Task: estimate the r2SCAN meta-GGA result for monoclinic CuGeSiP3 (space group #8) (600 K).
Answer: median free path (heat carriers) 150 nm, median speed (heat carriers) 3.4 km/s and median lifetime (heat carriers) 38 ps

Q: What does r2SCAN+U give for rhombohedral CoGa(BO3)2 (space group #148) (600 K)?
A: The median free path (heat carriers) is 34 nm, the median speed (heat carriers) is 4.9 km/s and the median lifetime (heat carriers) is 6.0 ps.

Q: What does r2SCAN+rVV10 give for monoclinic Ba2CaP2 (space group #14) (300 K)?
A: The median free path (heat carriers) is 18 nm, the median speed (heat carriers) is 1.7 km/s and the median lifetime (heat carriers) is 9.8 ps.

Task: estimate the r2SCAN meta-GGA result for monoclinic AgZnAsS3 (space group #9) (300 K).
Answer: median free path (heat carriers) 28 nm, median speed (heat carriers) 1.8 km/s and median lifetime (heat carriers) 11 ps

Q: What does r2SCAN meta-GGA give for monoclinic Y2Ti4O11 (space group #15) (600 K)?
A: The median free path (heat carriers) is 3.6 nm, the median speed (heat carriers) is 3.0 km/s and the median lifetime (heat carriers) is 1.2 ps.

Task: estimate the r2SCAN meta-GGA result for Bi2MnS4 (space group C2/m) (at 300 K).
Answer: median free path (heat carriers) 12 nm, median speed (heat carriers) 1.6 km/s and median lifetime (heat carriers) 6.9 ps

Q: What does r2SCAN+U give for triclinic ZnFeP2O7 (space group #2) (300 K)?
A: The median free path (heat carriers) is 8.4 nm, the median speed (heat carriers) is 2.8 km/s and the median lifetime (heat carriers) is 2.9 ps.

Task: estimate the r2SCAN+rVV10 result for orthorhombic La2Te4SeS (space group #38) (300 K).
Answer: median free path (heat carriers) 12 nm, median speed (heat carriers) 1.9 km/s and median lifetime (heat carriers) 5.7 ps

Task: estimate the r2SCAN meta-GGA result for chalcopyrite BeSiAs2 (space group #122) (600 K).
Answer: median free path (heat carriers) 190 nm, median speed (heat carriers) 3.3 km/s and median lifetime (heat carriers) 49 ps

Q: What does r2SCAN+rVV10 give for orthorhombic Rb2CuVS4 (space group #70) (600 K)?
A: The median free path (heat carriers) is 4.1 nm, the median speed (heat carriers) is 1.9 km/s and the median lifetime (heat carriers) is 2.2 ps.

Task: estimate the r2SCAN meta-GGA result for monoclinic CaMg2Al2N4 (space group #8) (600 K).
Answer: median free path (heat carriers) 14 nm, median speed (heat carriers) 4.5 km/s and median lifetime (heat carriers) 3.1 ps

Q: What does r2SCAN meta-GGA give for L12 TiIr3 (space group Pm-3m) (at 600 K)?
A: The median free path (heat carriers) is 22 nm, the median speed (heat carriers) is 2.6 km/s and the median lifetime (heat carriers) is 7.2 ps.